With r2SCAN, we obtain for an O atom (bonded to 1 In, 1 Ga and 1 Zn; 2.91 Å from the defect) at interstitial H (charge -1; as H on metal; nearest metals Zn at 1.7 Å, Zn at 2.1 Å, Ga at 2.5 Å, In at 3.2 Å and Zn at 3.4 Å) in non-crystalline In–Ga–Zn oxide with [In]:[Ga]:[Zn] = 1:3:2 (remark: not checked against measurements; a learned potential made the glass; usually not the lowest form at this charge; without the cell's charged background, about 0.2 eV higher per unit of positive charge; with the core hole its sign may differ) an initial-state O 1s binding energy relative to the average for oxygen in the defect-free film of -0.45 eV and a defect-induced initial-state shift in the O 1s binding energy of the same atom of -0.19 eV. With r2SCAN, we obtain for an O atom (neighbours Ga at 1.88 Å (which has 4 O), Ga at 1.90 Å (4 O), In at 2.13 Å (5 O); 2.63 Å from the defect) at interstitial H (charge -1; as H on metal; nearest metals In at 1.9 Å, Ga at 2.4 Å, In at 2.6 Å, Ga at 2.9 Å and In at 3.0 Å) in amorphous In-Ga oxide (In:Ga = 2:1) (remark: not checked against measurements; a learned potential made the glass; usually not the lowest form at this charge; without the cell's charged background, about 0.2 eV higher per unit of positive charge; with the core hole its sign may differ) an initial-state O 1s binding energy relative to the average for oxygen in the defect-free film of 0.00 eV and a defect-induced initial-state shift in the O 1s binding energy of the same atom of -0.37 eV.